DFT results

Task: estimate the HSE06 ΔSCF on r²SCAN+rVV10 geometries result for a surface N atom (bonded to H and Si, and to V of the adsorbate; donating an H bond to N; level with the adsorbate-free surface's top heavy atom) beside the adsorbed product of the step N-H* + VOCl3 → N-VOCl2* + HCl on β-Si3N4(0001) surface with 6.0 NH2 and 6.0 NH groups per nm² (adsorbed at a surface density of 0.67 × 10¹⁴ per cm²) (remark: its lab check passed, but had no case like this; the product may have lower forms; less sure, as electrons probably drifted into a level that the hole pulls down).
Answer: N 1s core-level binding energy (CLBE, from the surface's pre-adsorption vacuum level, aligned to one measured peak) 401.77 eV and N 1s chemical shift referenced to the substrate's own N 1s line 1.33 eV